First-principles data

compound  space group  system  method  remark  result
O8PbSn3  Pm  -  r²SCAN  -  strong-absorption onset (α = 10 μm⁻¹) 2.685 eV; reflectance at 589 nm 17.80 %; optical constant n at 589 nm 2.435; optical constant n at 193 nm 1.937; k (193 nm) 0.674
Te8Ti3V  R-3m  -  r2SCAN+rVV10  doubtful: it includes the strain energy of another functional's geometry  E_form -0.72 eV/atom
rutile NiO2  -  -  r2SCAN+rVV10  -  spin polarization near EF -54.58 %; largest single-site spin moment (m_max) 0.364 μ_B; E − E(P-3m1) 106.9 meV/atom
HfNi3P4PdTi2  Pm  at 2 GPa  PET-MAD-S 1.6 (machine-learned potential)  -  atomic volume 14.0 Å3/atom